At the r2SCAN level, stannite Ag2ZnSnS4 ((110)-plane biaxial strain: +1%, cell clamped out of plane) shows a strain-induced change in total energy of 2.028 meV atom⁻¹ and an average in-plane stress (tensile positive) of 1.387 GPa. According to r2SCAN, ordered Mg0.25Cd0.75O (space group P-43m) (ε_[110] = -1.5%, uniaxial) has a strain-induced change in total energy of 0.696 meV atom⁻¹ and a uniaxial stress (+ tensile, − compressive) of -0.998 GPa.